DFT results

At the DFT (PBEsol) level, the band of the rock of AsH2 bonded to Si (mixed with the bend of SiH bonded to three Si; one mode per cell) at the reacting site after the step AsH3(g) → AsH2* + H* (at two bonded surface atoms (bare Si and bare Si)) on otherwise H-covered Si(110) (1.3 nm² cell) (remark: not checked against measurements; the product may have lower forms) shows an absolute IR intensity A per cell (E-field perpendicular to the surface) of 0.0 km/mol.

According to rev-vdW-DF2, the band of the antisymmetric Mo-O stretch of O bonded to Mo and Si (mixed with the Si-O stretch of OH bonded to Si; one mode per cell) at the reacting site after the step O-H* + O-MoCl4* → (O)2MoCl3* + HCl (earlier: MoCl5 binds at O-H and loses Cl as HCl) on amorphous SiO2 with 4.1 OH per nm² (1.5 nm² cell) (remark: not checked against measurements; one small patch, and a learned potential made the glass; the product may have lower forms) has an absolute IR intensity A per cell (E-field perpendicular to the surface) of 0.8 km/mol.